Task: estimate the SevenNet-0 (machine-learned potential) result for a two-dimensional (2D) nanosheet of OS3Sn4 (remark: doubtful: the cell and its end members may not have kept one structure).
Answer: enthalpy of mixing from the two-dimensional end members SnO and SnS of the same structure type 44.58 meV atom⁻¹